crystal & system & method & remark & distance from Co to its nearest atom [Å] \\
\hline
interstitial Co atom in organosilicate glass (SiCOH) with a single methyl group per Si & charge +1, mean over cells' lowest sites & r2SCAN & this method missed its lab check; the glass is a bond-switching model & 1.94 \\
an extra Co atom in amorphous InGaZnO4 & charge +2, mean over cells' lowest sites & r2SCAN & this method missed its lab check; a learned potential made the glass & 1.93 \\
one extra Co atom in 7% F fluorosilicate glass (SiOF) & charge -1, mean over cells' lowest sites & r2SCAN & this method missed its lab check; the glass is a bond-switching model & 2.01 \\